r2SCAN+rVV10 with independent particles and r2SCAN+rVV10's gap gives Ge2As2Te (Cc) a high-frequency dielectric constant ε$_∞$ in the independent-particle approximation of 16.96 and a polarization anisotropy of the absorption onset of 0.06 eV. PBEsol, at 300 K with vibrations gives ordered Hf$_{0.2}$Zr$_{0.8}$C (I4/m, no. 87) a V(300 K) from PBEsol including phonons of 12.73 Å3/atom. r2SCAN predicts that ordered PdIn$_{0.5}$Al$_{0.5}$ (Fm$\bar{3}$m, no. 225) has an atomic volume of 15.9 Å3/atom. PBE predicts that AlTaTi$_2$ (Fm$\bar{3}$m, no. 225) has an enthalpy of formation of -0.17 eV per atom.